Calculated properties

TiCoSi (Pnma) / MACE-MPA-0 (machine-learned potential) / mean atomic volume 13.1 Å3/atom
MoFeGa2Ge2 (P-4m2) / MACE-MPA-0 (machine-learned potential) / mean atomic volume 15.6 Å3/atom